Calculated properties

B82-Zr2Al (#194); r²SCAN; bulk modulus: 108 GPa
NaAgCO3 (C2/m); r²SCAN; cell volume per atom: 12.3 Å³ per atom
cubic NaMgF3; r²SCAN; magnetization M: 0.00 μB/atom
NbRhSb (F-43m); GGA-PBE; formation energy per atom: -0.34 eV per atom